Relaxed structures from a DFT study of interstitial Mn in MgZn7Se8 (F-43m)

They can include metastable forms and reference structures, such as a clean host or a free molecule. Learned potentials proposed many of the starting structures, and made any amorphous part.

A periodic cell (Mg4MnSe32Zn28, charge +3, atomic moments summing to 2 μB), relaxed in r2SCAN with forces of up to 0.12 eV/Å left:
65
Lattice="0 11.4043 0 -11.4043 0 0 0 0 11.4043" pbc="T T T"
Mg -0.001 0 0.004
Se -4.249 1.411 1.392
Se -1.421 4.268 1.401
Se -4.269 7.139 1.444
Se -9.994 7.155 1.393
Se -7.137 9.985 1.4
Se -9.937 1.469 1.47
Se -7.108 4.296 1.462
Se -1.47 9.934 1.453
Zn -8.532 0.004 2.837
Zn -5.678 2.695 2.842
Zn -11.401 2.874 2.838
Zn -8.707 5.727 2.841
Zn -0.022 8.543 2.835
Zn -2.861 11.383 2.834
Mn -5.701 5.706 2.894
Zn -2.732 5.68 2.856
Zn -5.728 8.675 2.856
Se -1.415 1.417 4.238
Se -7.178 1.465 4.244
Se -9.94 4.229 4.243
Se -1.466 7.176 4.24
Se -4.23 9.941 4.239
Se -9.988 9.99 4.237
Se -4.307 4.282 4.284
Se -7.124 7.101 4.285
Mg -5.697 0.005 5.671
Zn -8.576 2.83 5.721
Mg -11.4 5.708 5.67
Zn -2.834 8.574 5.711
Zn -0.009 11.396 5.717
Zn -2.654 2.646 5.905
Zn -5.7 5.704 5.905
Zn -8.759 8.75 5.905
Se -9.988 1.418 7.124
Se -7.154 4.253 7.149
Se -4.247 7.159 7.148
Se -1.423 9.982 7.127
Se -4.254 1.425 7.175
Se -1.42 4.253 7.162
Se -9.981 7.151 7.174
Se -7.153 9.986 7.161
Zn -5.683 2.852 8.547
Zn -8.555 5.723 8.549
Zn -2.834 5.691 8.542
Zn -5.717 8.573 8.543
Zn -8.576 0.018 8.572
Zn -11.387 2.829 8.573
Zn -0.023 8.57 8.573
Zn -2.834 11.381 8.574
Se -1.447 1.449 9.934
Se -4.197 4.214 9.907
Se -7.192 7.208 9.908
Se -9.956 9.959 9.934
Se -7.101 1.429 9.968
Se -9.977 4.305 9.971
Se -1.427 7.11 9.967
Se -4.296 9.979 9.967
Mg -5.692 5.713 11.2
Zn -8.675 2.729 11.267
Zn -2.765 8.641 11.282
Zn -2.826 2.83 11.377
Zn -0.011 5.708 11.402
Zn -8.576 8.579 11.378
Zn -5.697 11.396 11.4

A periodic cell (Mg4MnSe32Zn28, charge +3, atomic moments summing to 3.8 μB), relaxed in r2SCAN with forces of up to 0.13 eV/Å left:
65
Lattice="0 11.4043 0 -11.4043 0 0 0 0 11.4043" pbc="T T T"
Mg -11.401 0.004 0.003
Se -4.25 1.416 1.4
Se -7.152 4.254 1.433
Se -1.41 4.262 1.401
Se -9.99 7.156 1.4
Se -4.244 7.161 1.446
Se -7.143 9.996 1.402
Se -9.937 1.469 1.471
Se -1.464 9.942 1.452
Zn -8.549 0.002 2.846
Zn -5.686 2.719 2.839
Zn 0.001 2.858 2.846
Zn -8.686 5.72 2.84
Zn -2.725 5.682 2.85
Zn -0.021 8.55 2.838
Zn -5.724 8.68 2.85
Zn -2.856 11.385 2.838
Mn -5.713 5.693 2.898
Se -1.412 1.413 4.249
Se -7.173 1.464 4.245
Se -9.941 4.233 4.245
Se -1.457 7.178 4.245
Se -4.228 9.949 4.245
Se -9.994 9.993 4.25
Se -4.248 4.254 4.317
Se -7.151 7.158 4.318
Mg -5.699 0.004 5.685
Zn -8.577 2.829 5.716
Mg -11.401 5.706 5.685
Zn -2.837 8.569 5.712
Zn -0.009 11.397 5.713
Zn -2.71 2.696 5.843
Zn -8.711 8.695 5.843
Zn -5.709 5.697 5.881
Se -9.984 1.421 7.127
Se -4.251 7.155 7.148
Se -1.421 9.984 7.128
Se -4.242 1.429 7.177
Se -1.425 4.245 7.162
Se -7.155 4.251 7.154
Se -9.976 7.162 7.177
Se -7.162 9.981 7.161
Zn -5.685 2.84 8.545
Zn -8.565 5.72 8.546
Zn -2.836 5.684 8.536
Zn -5.723 8.571 8.536
Zn -8.576 0.01 8.563
Zn -11.396 2.829 8.563
Zn -0.021 8.572 8.569
Zn -2.832 11.383 8.569
Se -1.446 1.45 9.937
Se -4.204 4.216 9.911
Se -7.188 7.201 9.911
Se -9.954 9.959 9.937
Se -7.105 1.426 9.967
Se -9.98 4.3 9.967
Se -1.423 7.112 9.966
Se -4.294 9.982 9.966
Mg -5.695 5.71 11.226
Zn -8.665 2.74 11.278
Zn -2.765 8.64 11.287
Zn -2.829 2.83 11.379
Zn -0.006 5.704 11.401
Zn -8.575 8.576 11.38
Zn -5.702 11.399 11.401

A periodic cell (Mg4MnSe32Zn28, charge +1, atomic moments summing to 3.8 μB), relaxed in r2SCAN:
65
Lattice="0 11.4043 0 -11.4043 0 0 0 0 11.4043" pbc="T T T"
Zn -2.855 2.864 0.01
Zn -0.006 5.693 0.005
Zn -5.702 11.377 0.01
Se -7.346 4.402 1.258
Se -4.264 1.405 1.4
Se -1.417 4.277 1.439
Se -10.033 7.198 1.39
Se -1.498 9.944 1.439
Se -7.137 9.97 1.42
Se -9.954 1.433 1.468
Se -4.275 7.091 1.486
Zn -5.688 2.797 2.781
Zn -8.712 5.747 2.806
Zn -0.003 8.619 2.83
Zn -2.876 11.383 2.846
Zn -8.53 0.002 2.856
Zn -0.006 2.832 2.854
Mn -5.673 5.239 2.878
Zn -2.697 5.741 2.917
Zn -5.728 8.586 2.859
Se -7.151 1.491 4.21
Se -9.962 4.242 4.232
Se -4.249 9.931 4.241
Se -1.412 1.382 4.263
Se -7.123 7.076 4.276
Se -1.404 7.25 4.269
Se -9.956 9.987 4.265
Se -4.062 4.407 4.514
Mg -5.703 0.024 5.662
Zn -8.538 2.87 5.68
Mg -0.007 5.705 5.695
Zn -8.605 8.575 5.744
Zn -2.842 8.587 5.729
Zn -11.37 11.4 5.717
Zn -2.737 2.707 5.819
Zn -5.656 5.744 5.876
Se -9.961 1.457 7.107
Se -7.13 4.275 7.149
Se -7.17 9.978 7.112
Se -1.411 10.004 7.136
Se -4.252 1.419 7.187
Se -1.426 4.235 7.173
Se -9.965 7.159 7.163
Se -4.246 7.201 7.193
Zn -8.571 0.004 8.522
Zn -2.841 5.679 8.542
Zn -5.726 8.626 8.528
Zn -11.383 2.848 8.56
Zn -5.705 2.835 8.559
Zn -8.58 5.701 8.551
Zn -0.012 8.564 8.56
Zn -2.836 11.392 8.589
Se -1.462 1.485 9.947
Se -4.239 4.235 9.927
Se -7.21 7.244 9.869
Se -9.961 9.974 9.925
Se -7.118 1.392 9.967
Se -9.988 4.282 9.976
Se -1.424 7.104 9.969
Se -4.279 9.968 9.993
Mg -5.741 5.766 11.218
Zn -8.638 2.738 11.315
Mg -0.026 0.001 11.394
Zn -2.828 8.54 11.362
Zn -8.581 8.585 11.381

A periodic cell (Mg4MnSe32Zn28, charge -1, atomic moments summing to 2.3 μB), relaxed in r2SCAN:
65
Lattice="0 11.4043 0 -11.4043 0 0 0 0 11.4043" pbc="T T T"
Mg -0.015 0.026 0.012
Se -9.841 1.41 1.418
Se -7.178 4.27 1.446
Se -1.451 4.517 1.444
Se -9.955 7.127 1.406
Se -4.284 7.204 1.449
Se -1.428 9.881 1.422
Se -7.128 9.952 1.395
Se -4.463 1.403 1.454
Mn -2.303 2.384 2.306
Zn -11.313 2.798 2.795
Zn -8.565 5.709 2.842
Zn -11.386 8.521 2.831
Zn -2.814 11.337 2.813
Zn -8.506 11.373 2.842
Zn -5.778 2.879 2.88
Zn -2.891 5.816 2.887
Zn -5.73 8.57 2.857
Se -9.941 4.232 4.228
Se -4.24 9.937 4.234
Se -7.19 1.459 4.277
Se -4.278 4.291 4.279
Se -7.13 7.118 4.269
Se -1.453 7.205 4.281
Se -9.954 9.957 4.255
Se -1.458 1.404 4.464
Mg -5.692 -0.001 5.689
Zn -8.572 2.865 5.717
Mg -11.403 5.692 5.682
Zn -5.719 5.71 5.714
Zn -8.541 8.531 5.697
Zn -2.865 8.571 5.725
Zn -11.34 11.352 5.726
Zn -2.88 2.879 5.78
Se -9.946 1.411 7.125
Se -7.137 4.283 7.132
Se -4.274 7.118 7.125
Se -7.15 9.929 7.142
Se -1.401 9.953 7.122
Se -4.281 1.458 7.189
Se -1.448 4.272 7.178
Se -9.941 7.151 7.15
Zn -11.381 2.841 8.51
Zn -5.707 8.531 8.532
Zn -8.546 11.373 8.54
Zn -2.847 11.371 8.505
Zn -5.723 2.865 8.568
Zn -8.561 5.702 8.552
Zn -2.85 5.708 8.563
Zn -11.391 8.545 8.555
Se -1.421 1.408 9.838
Se -7.13 1.41 9.941
Se -4.231 4.228 9.94
Se -7.155 7.148 9.935
Se -9.95 9.948 9.943
Se -4.263 9.955 9.948
Se -9.965 4.254 9.963
Se -1.41 7.125 9.952
Zn -2.795 2.795 11.313
Zn -11.352 5.729 11.349
Zn -5.731 11.353 11.335
Zn -8.511 2.842 11.378
Mg -5.685 5.692 11.399
Zn -8.562 8.545 11.382
Zn -2.838 8.521 11.379

A periodic cell (Mg4MnSe32Zn28, atomic moments summing to 3 μB), relaxed in r2SCAN with forces of up to 0.18 eV/Å left:
65
Lattice="0 11.4043 0 -11.4043 0 0 0 0 11.4043" pbc="T T T"
Zn -2.828 2.818 0.003
Zn -2.829 8.568 0.026
Mg -5.54 5.581 0.132
Zn -8.59 8.564 0.142
Se -4.301 1.427 1.406
Se -9.943 1.489 1.435
Se -1.431 4.288 1.406
Se -7.137 10.017 1.45
Se -7.161 4.204 1.487
Se -10.056 7.126 1.472
Se -4.202 7.188 1.508
Se -1.454 9.976 1.451
Zn -8.574 0.036 2.845
Zn -2.872 0.017 2.826
Zn -0.022 2.86 2.828
Zn -8.567 5.698 2.821
Zn -5.718 2.823 2.875
Zn -2.824 5.697 2.883
Zn -5.733 8.556 2.855
Zn -0.059 8.567 2.858
Se -7.168 1.443 4.249
Se -1.453 1.448 4.25
Se -9.943 4.234 4.222
Se -4.236 9.936 4.218
Se -10.051 10.03 4.215
Se -4.302 4.294 4.27
Se -7.161 7.131 4.258
Se -1.441 7.153 4.263
Zn -8.639 8.59 5.569
Mg -5.641 0.026 5.667
Zn -0.038 0.029 5.684
Zn -8.569 2.828 5.681
Zn -2.873 2.873 5.679
Mg -11.38 5.689 5.7
Zn -5.728 5.725 5.709
Zn -2.851 8.543 5.678
Se -7.297 10.07 6.984
Se -10.037 1.462 7.109
Se -7.129 4.244 7.085
Se -1.453 4.237 7.136
Se -4.212 7.085 7.102
Se -1.484 10.028 7.092
Se -4.237 1.478 7.161
Se -10 7.244 7.162
Zn -8.599 0.072 8.509
Zn -5.731 2.838 8.538
Zn -8.49 5.695 8.504
Zn -2.822 5.672 8.542
Zn -0.143 8.581 8.527
Zn -2.856 0.032 8.563
Zn -0.029 2.867 8.559
Mn -7.928 8.343 8.597
Zn -5.537 8.458 8.634
Se -4.214 4.197 9.919
Se -9.98 4.286 9.925
Se -9.935 9.894 9.901
Se -7.152 1.424 9.961
Se -1.432 1.445 9.95
Se -1.446 7.119 9.991
Se -4.226 10 10.008
Se -7.289 6.9 10.341
Zn -8.56 2.884 11.375
Zn -11.386 5.687 11.378
Mg -11.368 11.395 11.397
Zn -5.725 11.395 11.381

A periodic cell (Mg4MnSe32Zn28, charge +2, atomic moments summing to 4.5 μB), relaxed in r2SCAN:
65
Lattice="0 11.4043 0 -11.4043 0 0 0 0 11.4043" pbc="T T T"
Mg -11.4 0.004 0.003
Zn -5.701 -0.001 -0.001
Zn -0.001 5.705 0
Se -4.253 1.416 1.401
Se -7.151 4.254 1.434
Se -1.41 4.259 1.402
Se -9.989 7.152 1.402
Se -4.242 7.162 1.441
Se -7.145 9.994 1.402
Se -9.94 1.465 1.473
Se -1.463 9.943 1.454
Zn -5.691 2.721 2.842
Zn -8.684 5.714 2.842
Zn -0.015 8.55 2.838
Zn -2.857 11.39 2.838
Zn -8.547 0.001 2.851
Zn 0 2.857 2.852
Mn -5.707 5.701 2.893
Zn -2.723 5.682 2.851
Zn -5.723 8.681 2.851
Se -1.457 7.177 4.248
Se -4.227 9.948 4.248
Se -1.418 1.412 4.252
Se -7.175 1.46 4.251
Se -9.945 4.23 4.251
Se -4.249 4.249 4.312
Se -7.157 7.157 4.312
Se -9.995 9.99 4.252
Mg -5.698 0.004 5.689
Zn -8.576 2.828 5.723
Mg -11.4 5.707 5.689
Zn -2.835 8.569 5.719
Zn -0.007 11.402 5.71
Zn -2.721 2.712 5.831
Zn -8.696 8.688 5.832
Zn -5.705 5.702 5.857
Se -9.988 1.419 7.128
Se -7.149 4.256 7.147
Se -4.256 7.151 7.144
Se -1.42 9.984 7.128
Se -4.243 1.43 7.175
Se -1.43 4.246 7.16
Se -9.975 7.162 7.175
Se -7.163 9.979 7.162
Zn -5.689 2.842 8.544
Zn -8.562 5.717 8.545
Zn -2.838 5.687 8.536
Zn -5.72 8.57 8.535
Zn -8.575 0.013 8.563
Zn -11.396 2.835 8.559
Zn -0.02 8.573 8.569
Zn -2.831 11.385 8.569
Se -1.445 1.449 9.937
Se -4.208 4.215 9.913
Se -7.188 7.197 9.913
Se -9.956 9.959 9.938
Se -7.109 1.425 9.969
Se -9.981 4.296 9.968
Se -1.424 7.109 9.967
Se -4.296 9.982 9.967
Mg -5.695 5.709 11.229
Zn -8.66 2.746 11.285
Zn -2.762 8.644 11.288
Zn -2.828 2.828 11.38
Zn -8.576 8.575 11.38

A periodic cell (Mg4MnSe32Zn28, charge +2, atomic moments summing to 4.5 μB), relaxed in r2SCAN:
65
Lattice="0 11.4043 0 -11.4043 0 0 0 0 11.4043" pbc="T T T"
Zn -8.529 2.844 0.019
Zn -11.37 5.718 0.017
Zn -8.529 8.542 0.004
Zn -2.824 8.546 0.019
Zn -5.706 11.372 0.026
Mg -5.76 5.78 0.073
Mg -11.301 11.324 0.072
Zn -2.827 2.838 0.179
Se -4.275 1.391 1.445
Se -1.383 4.297 1.442
Se -9.95 7.13 1.427
Se -7.111 9.96 1.435
Se -9.915 1.462 1.466
Se -7.139 4.23 1.463
Se -4.21 7.163 1.46
Se -1.44 9.936 1.46
Zn -11.37 2.846 2.847
Zn -5.688 2.845 2.847
Zn -8.527 5.702 2.844
Zn -2.825 5.72 2.848
Zn -11.373 8.551 2.846
Zn -2.826 11.374 2.849
Zn -5.677 8.542 2.851
Zn -8.53 11.387 2.852
Se -1.381 1.399 4.245
Se -7.144 1.466 4.227
Se -9.916 4.233 4.227
Se -4.27 4.3 4.248
Se -1.442 7.171 4.228
Se -4.214 9.937 4.234
Se -7.11 7.132 4.263
Se -9.954 9.972 4.27
Zn -2.83 2.84 5.517
Mg -11.3 5.785 5.612
Mg -5.761 11.324 5.618
Zn -8.529 2.849 5.678
Zn -5.694 5.722 5.677
Zn -8.528 8.55 5.689
Zn -2.827 8.55 5.677
Zn -11.369 11.385 5.684
Se -9.931 1.403 7.102
Se -4.245 1.421 7.124
Se -7.116 4.294 7.1
Se -1.4 4.274 7.115
Se -4.264 7.145 7.097
Se -1.383 9.956 7.1
Se -9.913 7.169 7.163
Se -7.139 9.93 7.166
Mn -2.821 2.851 8.54
Zn -8.527 5.716 8.544
Zn -2.823 5.868 8.55
Zn -11.37 8.548 8.546
Zn -5.684 8.543 8.548
Zn -8.529 11.375 8.55
Zn -11.207 2.849 8.551
Zn -5.847 2.838 8.553
Zn -2.829 11.218 8.557
Se -7.142 7.168 9.928
Se -9.916 9.93 9.934
Se -7.127 1.396 9.999
Se -1.406 1.427 9.97
Se -9.93 4.3 9.996
Se -4.246 4.269 9.974
Se -1.381 7.15 9.994
Se -4.277 9.951 10.005

A periodic cell (Mg4MnSe32Zn28, charge +1, atomic moments summing to 3.8 μB), relaxed in r2SCAN with forces of up to 0.13 eV/Å left:
65
Lattice="0 11.4043 0 -11.4043 0 0 0 0 11.4043" pbc="T T T"
Zn -8.518 2.884 0.02
Mg -5.692 5.708 0.032
Zn -2.875 8.527 0.023
Se -4.335 1.456 1.377
Se -1.453 4.339 1.372
Se -9.942 7.072 1.389
Se -7.072 9.947 1.385
Se -9.968 1.438 1.537
Se -7.153 4.245 1.498
Se -4.231 7.165 1.503
Se -1.426 9.973 1.547
Zn -3.003 0.045 2.823
Zn -0.054 3.005 2.825
Zn -11.362 8.394 2.838
Zn -8.415 11.341 2.836
Zn -5.706 2.842 2.884
Zn -8.544 5.697 2.887
Zn -2.857 5.688 2.886
Zn -5.699 8.547 2.885
Mn -11.367 0.037 3.387
Se -1.644 1.639 4.169
Se -9.776 9.757 4.185
Se -7.162 1.449 4.266
Se -9.946 4.244 4.263
Se -4.295 4.285 4.303
Se -7.106 7.113 4.304
Se -1.464 7.149 4.271
Se -4.244 9.947 4.267
Mg -5.696 0.003 5.729
Zn -8.572 2.83 5.725
Mg -11.398 5.702 5.729
Zn -5.704 5.694 5.74
Zn -2.84 8.564 5.732
Zn -0.006 0.005 5.831
Zn -2.953 2.962 5.871
Zn -8.434 8.444 5.872
Se -7.139 4.264 7.135
Se -4.268 7.136 7.137
Se -9.973 1.432 7.178
Se -4.263 1.452 7.221
Se -1.441 4.271 7.223
Se -9.952 7.139 7.222
Se -7.131 9.963 7.223
Se -1.43 9.975 7.174
Zn -2.845 0.002 8.59
Zn -0.001 2.838 8.592
Zn -5.734 2.861 8.587
Zn -8.543 5.668 8.589
Zn -2.86 5.733 8.588
Zn -5.669 8.542 8.59
Zn -11.399 8.565 8.591
Zn -8.569 11.401 8.591
Se -4.26 4.263 9.945
Se -7.139 7.142 9.947
Se -7.156 1.431 9.999
Se -1.47 1.47 9.977
Se -9.975 4.251 10.005
Se -1.425 7.159 10.002
Se -9.93 9.933 9.979
Se -4.25 9.98 10.008
Mg -11.402 0 11.382
Zn -5.712 0.003 11.37
Zn -2.881 2.878 11.397
Zn -11.398 5.711 11.369
Zn -8.525 8.52 11.401

A periodic cell (Mg4MnSe32Zn28, atomic moments summing to 3 μB), relaxed in r2SCAN with forces of up to 0.13 eV/Å left:
65
Lattice="0 11.4043 0 -11.4043 0 0 0 0 11.4043" pbc="T T T"
Mn -0.209 3.481 0.032
Mg -5.699 5.673 0.009
Zn -8.529 8.548 0.025
Zn -2.877 8.579 0.021
Zn -5.683 11.378 0.028
Zn -0.097 5.87 0.1
Se -4.248 1.433 1.375
Se -7.173 4.213 1.449
Se -7.124 9.978 1.444
Se -9.976 1.45 1.473
Se -9.965 7.176 1.473
Se -4.269 7.171 1.472
Se -1.478 9.947 1.483
Se -1.628 4.143 1.813
Zn -5.674 2.832 2.82
Zn -8.565 5.673 2.843
Zn -2.879 0.022 2.857
Zn -5.731 8.548 2.883
Zn -0.012 8.578 2.878
Zn -8.55 11.371 2.884
Zn -11.379 2.805 3.012
Zn -2.965 5.829 3.013
Se -7.139 1.449 4.22
Se -4.247 9.938 4.243
Se -1.435 1.356 4.345
Se -9.899 4.23 4.292
Se -4.321 4.259 4.321
Se -7.139 7.098 4.284
Se -1.45 7.198 4.297
Se -9.969 9.955 4.296
Zn -8.511 2.819 5.711
Zn -2.865 2.826 5.716
Zn -5.728 5.684 5.736
Mg -0.004 5.678 5.708
Zn -8.551 8.52 5.719
Zn -2.878 8.562 5.735
Zn -0.014 11.332 5.723
Mg -5.701 11.395 5.7
Se -9.929 1.333 7.064
Se -7.128 4.253 7.146
Se -4.274 7.102 7.142
Se -1.438 9.952 7.149
Se -4.253 1.442 7.177
Se -1.46 4.213 7.159
Se -9.969 7.157 7.177
Se -7.141 9.91 7.153
Zn -11.375 2.741 8.417
Zn -8.526 5.739 8.52
Zn -8.522 11.366 8.549
Zn -2.885 11.357 8.545
Zn -5.72 2.825 8.573
Zn -2.844 5.672 8.575
Zn -5.703 8.519 8.56
Zn -0.016 8.557 8.581
Se -9.87 4.093 9.814
Se -1.4 1.383 9.912
Se -4.268 4.233 9.926
Se -9.906 9.913 9.942
Se -7.097 1.36 9.984
Se -7.161 7.14 9.964
Se -1.482 7.182 9.975
Se -4.295 9.961 9.982
Zn -2.805 2.908 11.346
Zn -8.511 2.782 11.389
Mg -11.385 11.327 11.402

A periodic cell (Mg4MnSe32Zn28, atomic moments summing to 3 μB), relaxed in r2SCAN:
65
Lattice="0 11.4043 0 -11.4043 0 0 0 0 11.4043" pbc="T T T"
Zn -5.659 0.066 0.027
Zn -8.564 2.895 0.03
Zn -11.372 5.686 0
Zn -8.523 8.571 0
Zn -2.68 8.43 0.116
Se -4.249 1.471 1.446
Se -7.132 4.275 1.443
Se -1.425 4.283 1.399
Se -9.961 7.142 1.409
Se -7.127 10.029 1.421
Se -9.947 1.486 1.451
Se -4.215 7.135 1.501
Se -1.414 9.974 1.479
Zn -8.569 0.018 2.826
Zn -5.686 2.884 2.85
Zn -0.006 2.88 2.829
Zn -8.536 5.725 2.834
Zn -5.689 8.588 2.819
Zn -2.841 0.026 2.85
Zn -2.831 5.672 2.869
Zn -11.37 8.555 2.856
Se -7.189 1.495 4.191
Se -9.943 4.27 4.21
Se -7.103 7.157 4.248
Se -1.44 7.164 4.222
Se -4.221 9.957 4.226
Se -1.4 1.438 4.266
Se -4.265 4.284 4.281
Se -9.949 9.99 4.259
Mg -5.729 0.024 5.611
Zn -11.367 0.009 5.667
Zn -8.555 2.882 5.669
Zn -2.782 2.897 5.662
Mg -11.395 5.714 5.685
Zn -5.691 5.725 5.672
Zn -8.533 8.562 5.674
Zn -2.826 8.556 5.68
Se -4.388 1.617 7.043
Se -9.983 1.463 7.082
Se -7.174 4.351 7.083
Se -4.257 7.131 7.086
Se -9.929 7.18 7.125
Se -1.332 9.941 7.074
Se -1.442 4.263 7.16
Se -7.149 9.994 7.171
Zn -8.622 0.033 8.532
Zn -11.372 2.874 8.538
Zn -5.773 2.976 8.522
Zn -8.589 5.721 8.538
Zn -2.86 5.714 8.534
Zn -11.365 8.536 8.542
Zn -5.704 8.493 8.518
Zn -2.647 11.319 8.568
Mn -5.016 11.366 8.753
Se -7.161 1.454 9.934
Se -1.395 1.491 9.944
Se -4.243 4.262 9.931
Se -7.196 7.144 9.923
Se -9.935 9.943 9.938
Se -9.96 4.284 9.968
Se -1.378 7.1 9.954
Se -4.404 9.655 10.253
Mg -11.372 0.016 11.395
Zn -2.848 2.845 11.375
Mg -5.683 5.747 11.386

A periodic cell (Mg4MnSe32Zn28, atomic moments summing to 3.1 μB), relaxed in r2SCAN:
65
Lattice="0 11.4043 0 -11.4043 0 0 0 0 11.4043" pbc="T T T"
Zn -8.531 2.871 0.023
Zn -2.874 2.868 0.02
Mg -5.701 5.702 0.026
Zn -8.536 8.53 0.019
Zn -2.851 8.549 0.019
Se -4.321 1.438 1.396
Se -1.439 4.328 1.395
Se -9.966 7.081 1.395
Se -7.075 9.966 1.394
Se -9.982 1.425 1.472
Se -7.158 4.244 1.498
Se -4.24 7.163 1.487
Se -1.45 9.956 1.511
Zn -2.95 0.018 2.843
Zn -0.024 2.955 2.844
Zn -11.387 8.455 2.838
Zn -8.448 11.386 2.839
Zn -5.687 2.857 2.882
Zn -8.547 5.715 2.882
Zn -2.863 5.696 2.882
Zn -5.709 8.541 2.882
Mn -11.313 0.091 3.488
Se -1.647 1.639 4.169
Se -9.762 9.758 4.163
Se -7.149 1.47 4.26
Se -9.934 4.254 4.261
Se -4.294 4.3 4.309
Se -7.103 7.107 4.308
Se -1.466 7.152 4.264
Se -4.252 9.935 4.266
Mg -5.705 -0.001 5.713
Zn -8.573 2.83 5.723
Zn -5.7 5.702 5.744
Mg -0.001 5.699 5.713
Zn -2.834 8.567 5.73
Zn -2.947 2.946 5.846
Zn -8.46 8.457 5.84
Zn -11.385 0.014 5.883
Se -7.136 4.267 7.137
Se -4.266 7.137 7.141
Se -9.948 1.451 7.217
Se -4.273 1.452 7.206
Se -1.448 4.265 7.208
Se -9.951 7.13 7.204
Se -7.138 9.953 7.205
Se -1.436 9.966 7.197
Zn -5.733 2.857 8.587
Zn -0.003 2.853 8.595
Zn -8.547 5.671 8.586
Zn -2.862 5.72 8.584
Zn -5.683 8.54 8.583
Zn 0 8.536 8.59
Zn -8.542 11.399 8.596
Zn -2.865 11.402 8.59
Se -7.139 1.43 10.006
Se -1.482 1.474 9.965
Se -9.972 4.26 10.003
Se -4.256 4.251 9.954
Se -7.153 7.146 9.954
Se -1.433 7.135 9.995
Se -9.929 9.922 9.964
Se -4.265 9.967 9.994
Zn -11.402 5.704 11.37
Zn -5.693 11.402 11.37
Mg -0.024 11.38 11.365

A periodic cell (Mg4MnSe32Zn28, charge +1, atomic moments summing to 3.8 μB), relaxed in r2SCAN with forces of up to 0.18 eV/Å left:
65
Lattice="0 11.4043 0 -11.4043 0 0 0 0 11.4043" pbc="T T T"
Mg -0.156 0.079 0.043
Zn -8.552 8.589 0.135
Se -9.969 1.442 1.43
Se -4.291 1.419 1.392
Se -7.196 4.226 1.414
Se -1.435 4.258 1.38
Se -10.01 7.11 1.401
Se -4.273 7.133 1.387
Se -1.518 9.917 1.439
Se -7.085 9.987 1.444
Zn -5.731 2.835 2.806
Zn -0.022 2.823 2.812
Zn -8.582 5.667 2.81
Zn -2.891 5.667 2.781
Zn -5.66 8.532 2.81
Zn -0.041 8.535 2.814
Zn -8.586 11.386 2.815
Zn -2.89 11.393 2.833
Se -1.437 1.4 4.238
Se -7.204 1.451 4.189
Se -9.968 4.211 4.189
Se -4.289 4.247 4.222
Se -7.075 7.073 4.172
Se -1.53 7.16 4.175
Se -4.275 9.938 4.226
Se -10.004 9.951 4.232
Zn -8.539 8.462 5.497
Mg -5.75 0.005 5.635
Mg -0.156 5.593 5.558
Zn -8.585 2.827 5.653
Zn -2.885 2.808 5.651
Zn -5.702 5.662 5.654
Zn -2.897 8.538 5.665
Zn -0.028 11.373 5.671
Se -9.846 6.884 6.89
Se -10.005 1.416 7.091
Se -4.27 1.412 7.105
Se -7.075 4.187 7.06
Se -1.521 4.205 7.133
Se -4.309 7.111 7.086
Se -7.243 9.922 7.133
Se -1.484 9.973 7.074
Mn -9.094 8.574 8.447
Zn -5.65 2.826 8.515
Zn -0.037 2.834 8.514
Zn -8.529 5.498 8.469
Zn -2.886 5.692 8.516
Zn -5.679 8.532 8.52
Zn -0.132 8.556 8.513
Zn -2.895 11.381 8.509
Zn -8.541 0.162 8.588
Se -1.527 1.467 9.884
Se -10.005 4.244 9.942
Se -4.272 4.259 9.913
Se -1.464 7.108 9.944
Se -7.263 7.17 9.884
Se -4.305 9.96 9.939
Se -7.075 1.473 9.975
Se -9.858 10.149 10.135
Zn -8.586 2.827 11.382
Zn -2.892 2.858 11.373
Mg -5.756 5.684 11.364
Zn -0.028 5.688 11.362
Zn -2.886 8.531 11.365
Zn -5.705 11.39 11.378

A periodic cell (Mg4MnSe32Zn28, charge +1, atomic moments summing to 3.8 μB), relaxed in r2SCAN:
65
Lattice="0 11.4043 0 -11.4043 0 0 0 0 11.4043" pbc="T T T"
Zn -0.002 5.741 0.041
Zn -2.822 8.521 0.013
Mg -0.008 11.384 0.015
Zn -5.548 11.288 0.111
Zn -8.583 2.807 0.15
Se -4.219 1.428 1.439
Se -1.417 4.279 1.397
Se -9.939 7.127 1.42
Se -4.238 7.15 1.444
Se -7.108 9.96 1.436
Se -9.991 1.423 1.514
Se -7.134 4.236 1.466
Se -1.454 9.926 1.473
Zn -5.666 2.846 2.847
Zn -0.045 2.847 2.836
Zn -8.522 5.705 2.848
Zn -2.831 5.713 2.827
Zn -11.376 8.545 2.844
Zn -5.671 8.546 2.841
Zn -8.521 11.4 2.851
Zn -2.826 11.38 2.879
Se -7.137 1.468 4.228
Se -10.004 4.277 4.165
Se -1.457 7.178 4.219
Se -4.245 9.949 4.246
Se -1.405 1.42 4.29
Se -4.225 4.265 4.26
Se -7.109 7.15 4.251
Se -9.943 9.979 4.266
Zn -8.597 2.897 5.534
Zn -5.574 5.794 5.597
Mg -5.692 0.012 5.708
Zn -2.819 2.844 5.71
Mg -0.007 5.723 5.678
Zn -8.525 8.556 5.692
Zn -2.833 8.569 5.681
Zn -11.403 11.358 5.662
Se -7.274 4.501 6.896
Se -9.906 1.439 7.134
Se -1.431 4.247 7.148
Se -4.226 7.133 7.127
Se -9.996 7.229 7.121
Se -1.415 9.996 7.117
Se -4.197 1.441 7.152
Se -7.134 9.933 7.162
Zn -0.027 2.84 8.538
Mn -8.02 2.858 8.526
Zn -8.598 5.857 8.509
Zn -5.666 8.544 8.545
Zn -0.042 8.554 8.545
Zn -5.582 2.809 8.576
Zn -2.823 5.679 8.553
Zn -8.583 11.242 8.596
Zn -2.821 11.403 8.553
Se -1.431 1.449 9.942
Se -7.135 7.169 9.93
Se -4.206 4.238 9.951
Se -9.916 4.259 9.955
Se -1.408 7.106 9.972
Se -9.995 9.88 9.977
Se -4.224 9.956 9.968
Se -7.243 1.214 10.183
Zn -2.821 2.842 11.388
Mg -5.69 5.689 11.387
Zn -8.522 8.542 11.402
